crystal & symmetry & theory & remark & result \\
\hline
PbAu$_{2}$ZnGa & P3m1, No. 156 & PET-MAD-S 1.6 (machine-learned potential) & doubtful: it relaxed to a cell whose proportions differ from the given one's by over 8% & E$_{form}$ -0.11 eV atom⁻¹ \\
CoZnSb & F$\bar{4}$3m, No. 216 & PBEsol & - & Debye temperature derived from elastic moduli 297.2 K \\